Computed values

[PET-OMAD-S (machine-learned potential)] TaRuRhGa [I-4m2], (100) facet, 6.2 Å slab: E_surf = 2.33 J/m^2
[LDA] ScNiSn [Pnma], (100) facet, 13.2 Å slab (remark: doubtful: it includes the strain energy of another functional's geometry): E_surf = 1.89 J/m^2
[PET-OMat-S (machine-learned potential)] PtPdIn [C2/m], (010) facet, 4.1 Å slab: E_surf = 1.22 J/m^2
[r2SCAN+D4] MgCdSSe [Cm], (010) facet, 10.4 Å slab: E_surf = 0.54 J/m^2
[r2SCAN] MgScS2 [R-3m], (11-20) facet, 5.4 Å slab: E_surf = 1.10 J/m^2
[LDA+SOC] Np2Ni2In [P4/mbm], (100) facet, 7.0 Å slab (remark: not the ground state; doubtful: it includes the strain energy of another functional's geometry): E_surf = 1.77 J/m^2
[vdW-DF3-opt1] La2NiGa10 [I4/mmm], (101) facet, 12.7 Å slab (remark: doubtful: it includes the strain energy of another functional's geometry): E_surf = 1.03 J/m^2
[r2SCAN+SOC] BaAu2AgGa [I-4m2], (100) surface, 6.7 Å film (remark: doubtful: it includes the strain energy of another functional's geometry): E_surf = 0.76 J/m^2
[r2SCAN] WPt3 [P6_3/mmc], (0001) facet, 9.2 Å slab: E_surf = 1.88 J/m^2
[HSE12s] Ti4RhPd [P4/mmm], (101) facet, 11.6 Å slab (remark: doubtful: it includes the strain energy of another functional's geometry): E_surf = 2.38 J/m^2
[r2SCAN] TiPd5Cu2 [I4/mmm], (100) facet, 9.8 Å slab: E_surf = 1.83 J/m^2
[LDA] TiMo4 [R-3m], (0001) facet, 18.1 Å slab (remark: doubtful: it includes the strain energy of another functional's geometry): E_surf = 3.31 J/m^2